First-principles data

Measurements on TiO2 (rutile, P42/mnm) find a mean surface energy of 2.2 J/m² (calorimetry). When the (110) surface plane of TiO₂(B) [C2/m] is calculated with r²SCAN+rVV10, the surface energy is 0.94 J/m2.

When the (112) surface plane of NbGaAlGe [I-4m2] is calculated with r2SCAN meta-GGA, the surface energy is 0.50 J/m2.